Formula, System, Method, Remark, Uncorrected oxygen incorporation energy at the stoichiometric interface with respect to O₂ at 0 K [eV per O added]
"RuO₂/o-Hf₀.₅Zr₀.₅O₂/RuO₂ stack in short circuit ((001)-oriented Pca2_1 film, O-terminated (100) electrodes)", "8 cation planes thick, ordered alloy, rutile RuO2 strained to fit the film, abrupt single-domain model, polarization counted from cubic fluorite, with 1/2 O added for each outermost cation at its top interface, polarized toward the top interface", LDA on r²SCAN+rVV10 geometries, not checked against measurements; the reference film became distorted at an interface; includes any change in the interface's reconstruction, -1.01